With r2SCAN meta-GGA, we obtain for a dilute Ru dopant in L10-ordered MnGa (remark: it replaces Mn; with a chemical potential of -0.4 eV for the replaced atom) an impurity solution energy relative to its pure element of -0.44 eV.
Calculations on O_Cl in alpha-CuAlCl4 (defect formation energy minimized over growth conditions) with r2SCAN with HSE06 band edges yield a defect formation energy at mid-gap of 1.78 eV.
With r2SCAN with HSE06 band edges, we obtain for Cl_O in Lu2ZrO5 (space group Cmcm) (Wyckoff site 8f, x = 0, y = 0.05, z = 0.62, optimal growth conditions for forming this defect) a formation energy in the +1 charge state with the Fermi level at the valence band maximum of -2.94 eV, a formation energy in the 0 charge state with the Fermi level at the valence band maximum of 1.62 eV and a formation energy in the -1 charge state with the Fermi level at the valence band maximum of 6.77 eV.
Calculations on Vac_N in Ca6GaN5 (space group P6_3/mcm) (4d site at (1/3, 2/3, 0), at the chemical potential limit minimizing the defect formation energy) with r2SCAN with HSE06 band edges (remark: further charges may be stable) yield a defect formation energy at mid-gap of -0.23 eV.
Calculations on a random alloy of Si0.923Ti0.077C (space group F-43m) with HSE06 hybrid DFT yield a calculated VBM–CBM gap of 2.38 eV.
Calculations on F on Se's site in Ag3AuSe2 (space group I4132) with HSE06 hybrid DFT yield a charge-state transition level (1+/0) referenced to the VBM of 0.89 eV and a charge-state transition level (1+/0) under the CBM of 0.00 eV.
Calculations on a random alloy of LaTe0.733Bi0.267 (space group Fm-3m) with r2SCAN+rVV10 yield a cell volume per atom of 34.4 Å³/atom.
Calculations on Vac_Sc in ScNbO4 (space group Pnc2) (defect formation energy minimized over growth conditions) with r2SCAN with HSE06 band edges yield a formation energy in the +2 charge state with the Fermi level at the valence band maximum of 2.73 eV, a formation energy in the +1 charge state with the Fermi level at the valence band maximum of 4.11 eV, a formation energy in the 0 charge state with the Fermi level at the valence band maximum of 5.26 eV and a formation energy in the -3 charge state with the Fermi level at the valence band maximum of 10.37 eV.
With r2SCAN meta-GGA, we obtain for MnCo2Ga3(103) surface (space group P4/mmm) (terminated by MnCoGa2 over CoGa) a γ_surf of 1.35 J m⁻².
With r2SCAN with HSE06 band edges, we obtain for F vacancy in Cd(HF)(AsF6)2 (space group P21/c) (site 4e at 0.35 0.72 0.16) (remark: From another starting structure this defect rearranged the whole cell, so a lower form exists, its energies are upper limits, and its levels may be wrong) a ZPL position for hole capture by a center of charge 0 of 4.37 eV, a reorganization energy for hole capture by the q = 0 defect of 2.72 eV, an average phonon energy for hole capture in charge state 0 of 46 meV, a lower limit of the Huang-Rhys parameter for hole capture at q = 0 of 59.5, a classical hole capture barrier from the configuration coordinate diagram (initial charge 0) of 0.25 eV and an emission peak energy for radiative hole capture in charge state 0 of 1.64 eV.
With r2SCAN with HSE06 band edges, we obtain for Sr on Ag's site in delafossite AgAlO2 (space group R-3m) a charge-state transition level (1+/0) referenced to the VBM of 2.73 eV and a charge-state transition level (1+/0) under the CBM of 0.07 eV.
With r2SCAN with HSE06 band edges, we obtain for S on B's site in Cu2GaBS4 (space group I-4) (in the growth that favours it most) a defect formation energy at mid-gap of 3.36 eV.